First-principles data

Calculations on SiMe3(NMe2) adsorbed on GaAs(110), with one OH on each top Ga and one H on each top As (molecularly adsorbed at 0.74 per nm²) with r2SCAN+rVV10 (remark: the surface is metastable, as it has a lower form; at best metastable, as a reacted form is lower in r2SCAN+rVV10) yield a Bader charge on the adsorbate (net, positive for electron loss) of 0.05 e and a vacuum energy level shift on adsorption of -0.47 eV.

Calculations on Al(CH$_{3}$)$_{2}$* on acac-precovered NiAl(110) (mixed Al–Ni termination, 2.4 acac ligands/nm²) (1.64 nm² cell, acac: acetylacetonate) with rev-vdW-DF2 yield a Bader charge on the adsorbate (net) of 0.63 e, a work function shift upon adsorption of 0.04 eV and a maximum harmonic vibrational wavenumber of the adsorbate of 3030 cm⁻¹.

With r2SCAN+rVV10, we obtain for adsorbed W(CO)$_{6}$ on fluorinated bixbyite-phase Y$_{2}$O$_{3}$(111) with a bridging F density of 3.1 nm⁻² (molecularly adsorbed at 0.52 per nm²) a Bader charge on the adsorbate (net, positive for electron loss) of -0.33 e and a vacuum energy level shift on adsorption of 0.59 eV.

With rev-vdW-DF2, we obtain for SiFI adsorbed on Si-terminated Mo5Si3(110) a Bader charge on the adsorbate (net) of -0.23 e, a work function change upon adsorption at one adsorbate per 1.01 nm² of 0.46 eV and a maximum harmonic vibrational wavenumber of the adsorbate of 796 cm⁻¹.

With r2SCAN+rVV10, we obtain for O2 adsorbed on bare diamond(100), with symmetric dimers (2×1) (coverage 0.99 per nm², intact) (remark: at best metastable, as a reacted form is lower in r2SCAN+rVV10) a Bader charge on the adsorbate (net, positive for electron loss) of -1.01 e, a vacuum energy level shift on adsorption of 0.36 eV and an unsigned net spin moment of the adsorbate by Hirshfeld population analysis of 0.00 μB.

With rev-vdW-DF2, we obtain for OH adsorbate on Rh(211) predosed with 1.7 hfac per square nanometre (1.78 nm² cell, hfac: hexafluoroacetylacetonate) (remark: the layer has a lower arrangement that the search missed; the search may have missed a lower arrangement of the layer) a Bader charge on the adsorbate (net) of -0.40 e, a work function shift upon adsorption of -0.03 eV and a maximum harmonic vibrational wavenumber of the adsorbate of 3576 cm⁻¹.

Calculations on an atomic I adsorbate on the Si termination of NiSi$_{2}$(111) after preadsorption of Cl to an areal density of 7.8 atoms/nm² (supercell area of 1.15 nm²) with rev-vdW-DF2 (remark: the surface itself rearranges; the layer rearranges into a higher form than its reference, and a lower one may exist) yield a Bader charge on the adsorbate (net) of -0.35 e, a work function shift upon adsorption of -0.18 eV and a maximum harmonic vibrational wavenumber of the adsorbate of 138 cm⁻¹.

Calculations on trimethyl(methylcyclopentadienyl)platinum(IV) on the clean Mo(110) surface (molecularly adsorbed at 0.89 per nm²) with r2SCAN+rVV10 (remark: partly dissociated, with a bond stretched by over 18%) yield a Bader charge on the adsorbate (net, positive for electron loss) of -1.93 e and a Δφ upon adsorption of -1.15 eV.

With rev-vdW-DF2, we obtain for SiHCl3 adsorbed on Si-terminated tetragonal MoSi2(112) precovered with 19.4 Mo per nm² (1.24 nm² cell) (remark: an adsorbed state may be short-lived; it may split as it lands) a Bader charge on the adsorbate (net) of -0.16 e, a work function shift upon adsorption of -0.35 eV and a maximum harmonic vibrational wavenumber of the adsorbate of 2096 cm⁻¹.

With rev-vdW-DF2, we obtain for SiHCl$_{2}$ adsorbed on Si-terminated NbSi$_{2}$(10$\bar{1}$2) precovered with 6.5 Br per nm² (supercell area of 1.53 nm²) (remark: the surface itself rearranges) a Bader charge on the adsorbate (net) of -0.31 e, a work function shift upon adsorption of 0.14 eV and a maximum harmonic vibrational wavenumber of the adsorbate of 2138 cm⁻¹.

With rev-vdW-DF2, we obtain for adsorbed Al(CH$_{3}$)F on the Al-terminated ZrAl$_{3}$(110) slab in the D0₂₃ structure a Bader charge on the adsorbate (net) of -0.54 e, a work function change upon adsorption at one adsorbate per 1.47 nm² of 0.06 eV and a maximum harmonic vibrational wavenumber of the adsorbate of 3009 cm⁻¹.

With rev-vdW-DF2, we obtain for carbon adatom on CO-precovered iridium (111) (7.8 × 10¹⁴ CO per cm²) (supercell area of 1.03 nm²) a Bader charge on the adsorbate (net) of -0.46 e, a work function shift upon adsorption of 0.00 eV and a maximum harmonic vibrational wavenumber of the adsorbate of 603 cm⁻¹.

Calculations on C$_{2}$H$_{6}$ on an initially clean (110) surface of In$_{0.5}$Ga$_{0.5}$As (molecularly adsorbed at 0.69 per nm²) with r2SCAN+rVV10 (remark: the alloy is an ordered stand-in) yield a Bader charge on the adsorbate (net, positive for electron loss) of -0.02 e and a vacuum energy level shift on adsorption of -0.16 eV.

With rev-vdW-DF2, we obtain for SiH$_{4}$ adsorbed on the silicon-terminated (112) face of tetragonal WSi$_{2}$ already carrying 7.2 silicon adatoms per square nanometer (supercell area of 1.24 nm²) a Bader charge on the adsorbate (net) of -0.03 e, a work function shift upon adsorption of -0.03 eV and a maximum harmonic vibrational wavenumber of the adsorbate of 2174 cm⁻¹.

Calculations on HF* on O-precovered Ru(0001), 13.8 O nm⁻² (supercell area of 1.02 nm²) with rev-vdW-DF2 yield a Bader charge on the adsorbate (net) of -0.02 e, a work function shift upon adsorption of 0.37 eV and a maximum harmonic vibrational wavenumber of the adsorbate of 3677 cm⁻¹.

Calculations on SiBr$_{3}$ on the Sc/Si-terminated ScSi(010) surface (c < a < b setting) with rev-vdW-DF2 yield a Bader charge on the adsorbate (net) of -1.12 e, a work function change upon adsorption at one adsorbate per 1.16 nm² of 1.14 eV and a maximum harmonic vibrational wavenumber of the adsorbate of 343 cm⁻¹.